Calculated properties

crystal & symmetry & system & functional & remark & result \\
\hline
NiPd3Au3Al & Ama2 & - & SevenNet-0 (machine-learned potential) & doubtful: it relaxed to a cell whose proportions differ from the given one's by over 8% & average volume per atom 15.6 Å^3/atom \\
C2H6Zn & P21/c & at 4 GPa & rMGGAC & doubtful & hole eff. mass (directional harmonic avg.) 1.677 m₀ \\